HISS predicts that Mn₄FePtNi₄ (space group P4mm) (+1.6% (001) biaxial strain) has a magnetic moment of 2.4 μB/atom.
HSE gives K₂MnGeF₆ (space group R3̄) a magnetic moment of 0.5 μB/atom.
r²SCAN predicts that MgBeMn2Te4 (space group Cm) has a magnetic moment of 0.0 μB/atom.
DFT-LDA gives Y₃TiO₆ (space group R3) a magnetic moment of 0.1 μB/atom.